First-principles data

Task: estimate the r2SCAN+rVV10 shifted to the HSE06 gap result for KAg2YBr6 [R3, no. 146].
Answer: refractive index at long wavelengths 1.91, electronic permittivity 3.66, refractive index at 589 nm 1.97, birefringence at long wavelengths 0.007, birefringence at 589 nm 0.009 and Abbe number 23

Task: estimate the r2SCAN+rVV10 shifted to the HSE06 gap result for CsAgCu2Br4 [I222, no. 23].
Answer: refractive index at long wavelengths 1.86, electronic permittivity 3.46, refractive index at 589 nm 1.91, birefringence at long wavelengths 0.042, birefringence at 589 nm 0.043 and Abbe number 24